Task: estimate the ωB97M-V/SMD//B3LYP-D4 result for neutral Ge–O bond hydrolysis in Ge(OH)2F–OGe(OH)3 (GeO2 cluster model) in water (+3 explicit H2O, pure H2O, associative) (remark: this method missed its lab check).
Answer: contribution of the gas-phase electronic energy to Δ‡G at T = 25 °C -44.2 kJ mol⁻¹, continuum solvation component of the Gibbs free energy barrier at 25 °C 0.0 kJ mol⁻¹, vibrational zero-point term in the activation Gibbs energy at T = 25 °C 11.1 kJ mol⁻¹, thermal enthalpy contribution to the Gibbs free energy of activation at 25 °C -4.7 kJ mol⁻¹ and entropy correction (-TΔS) to the Gibbs activation energy at 25 °C 57.2 kJ mol⁻¹

Q: What does r2SCAN-D4/SMD//B3LYP-D4 give for the aqueous cleavage of the Si-F bond of Si(OSiH3)3-F (a cluster model of fluorinated SiO2) by HO2⁻ (keeping its O-O bond) (1 M etchant, 3 more waters treated explicitly, associative channel) (remark: this method missed its lab check)?
A: The free energy of the pre-reaction complex with respect to the isolated reactants at 25 °C is 20.6 kJ mol⁻¹, the Gibbs energy of the addition intermediate at 25 °C measured from the isolated reactants is -16.8 kJ mol⁻¹, the ΔG of TS2 vs. separated reactants (Si–F cleavage, 25 °C) is 14.0 kJ mol⁻¹ and the Gibbs free energy of the product complex relative to the separated reactants at 25 °C is -5.5 kJ mol⁻¹.